compound, system, theory, remark, result
the transition state of the gas-phase reaction MoO2Br2 + SiH(OSiH3)3 → MoO2(Si(OSiH3)3)Br + HBr, singlet path; second reactant: a molecular model of a hydride; surface modeled: silica, ωB97X-D3(BJ), "another of the model's groups binds in the highest saddle, which may lie too low", H-Br distance (forming bond) 1.56 Å; H-Br Mayer bond order (forming bond) 0.58
reactant complex of the gas-phase reaction MoO2Br2 + Si(NH2)(OSiH3)3 → MoO2(NHSi(OSiH3)3)Br + HBr, singlet; second reactant: a molecular model of an amino group on oxide; surface modeled: silicon oxynitride, ωB97X-D3(BJ), -, H-Br distance (bond that the reaction forms) 2.77 Å; H-Br Mayer bond order (bond that the reaction forms) 0.00
the transition state of the gas-phase protolysis BBr3 + CH3OH → BBr2OCH3 + HBr, singlet path, ωB97X-D3(BJ), -, H-Br distance (forming bond) 1.72 Å; H-Br Mayer bond order (forming bond) 0.52